DFT results

According to DFT-PBEsol, Si2CGe in P3m1 (+1% biaxial strain in the (0001) plane) has an a of 3.411 angstrom, a c lattice constant of 17.94 angstrom, a crystal density of 3.880 g/cc, a ⟨dNN⟩ of 2.055 angstrom, a minimum first-shell distance around C of 1.891 angstrom and a maximum distance from C to its first-shell neighbors of 2.043 angstrom. At the PBE+D3(BJ) level, SeS in P1 (P1 order with 33% unlike pairs) (remark: doubtful) shows an a of 4.123 angstrom. At the DFT (r2SCAN) level, AlB2-type ZrB2 shows an a of 3.168 angstrom, a c lattice constant of 3.551 angstrom, a crystal density of 6.071 g/cc and a ⟨dNN⟩ of 2.069 angstrom. In the lab, it shows a = 3.169, c = 3.532 Å (C32) and a density of 6.17 g/cm³ (AlB2 type). At the DFT (r2SCAN) level, rock-salt GeSe in Fm-3m, no. 225 (1 GPa) shows an a of 5.590 angstrom, a crystal density of 5.763 g/cc, a ⟨dNN⟩ of 2.795 angstrom, a minimum first-shell distance around Se of 2.795 angstrom, a maximum distance from Se to its first-shell neighbors of 2.795 angstrom and a (V − V0)/V0 of -1.526 %. In the lab, GeSe (high-temperature cubic B1, Fm-3m) at ambient pressure shows a = 5.73 Å. In the lab, GeSe (orthorhombic, Pnma) at ambient pressure shows a density of 5.529 g/cm³.